Simulation summary

compound  symmetry  method  hole eff. mass (b direction) [m0]  mh at 4° to [001] [m0]  effective hole mass along a direction tilted 4° from the normal to the b–c plane [m0]
C16H14I2N2  P2_1/c  r2SCAN+rVV10  1.8  3.2  14